Computed values

compound & space group & method & result \\
\hline
rocksalt SSc & - & r²SCAN & mean α$_{L}$ (1000 K) 14.7 10⁻⁶/K; mean α$_{L}$ (1300 K) 15.0 10⁻⁶/K \\
Cr3Si-type AlMo$_{3}$ & - & r²SCAN & mean α$_{L}$ (1000 K) 6.9 10⁻⁶/K; mean α$_{L}$ (1300 K) 7.0 10⁻⁶/K \\
luzonite AlAs$_{4}$Ga$_{3}$ & - & r²SCAN & mean α$_{L}$ (100 K) 2.4 10⁻⁶/K; mean α$_{L}$ (200 K) 5.1 10⁻⁶/K; mean α$_{L}$ (300 K) 6.0 10⁻⁶/K; mean α$_{L}$ (400 K) 6.4 10⁻⁶/K; mean α$_{L}$ (500 K) 6.5 10⁻⁶/K; mean α$_{L}$ (700 K) 6.7 10⁻⁶/K \\
Be2Si2As3P & C2 & r²SCAN & mean α$_{L}$ (1000 K) 7.1 10⁻⁶/K; mean α$_{L}$ (1300 K) 7.2 10⁻⁶/K \\
ilmenite-type GeO$_{3}$Zn & - & r²SCAN & mean α$_{L}$ (1000 K) 10.5 10⁻⁶/K; mean α$_{L}$ (1300 K) 10.6 10⁻⁶/K \\
HgCdTe2 & P3m1 & r²SCAN+rVV10 & mean α$_{L}$ (1000 K) 4.0 10⁻⁶/K; mean α$_{L}$ (1300 K) 4.0 10⁻⁶/K \\
Ba$_{4}$In$_{2}$S$_{5}$Te$_{2}$ & P4/mbm & r²SCAN+rVV10 & mean α$_{L}$ (100 K) 12.7 10⁻⁶/K; mean α$_{L}$ (200 K) 15.2 10⁻⁶/K; mean α$_{L}$ (300 K) 15.9 10⁻⁶/K; mean α$_{L}$ (400 K) 16.1 10⁻⁶/K; mean α$_{L}$ (500 K) 16.3 10⁻⁶/K; mean α$_{L}$ (700 K) 16.4 10⁻⁶/K \\
B4 MgSe & - & r²SCAN+rVV10 & mean α$_{L}$ (1000 K) 6.4 10⁻⁶/K; mean α$_{L}$ (1300 K) 6.4 10⁻⁶/K \\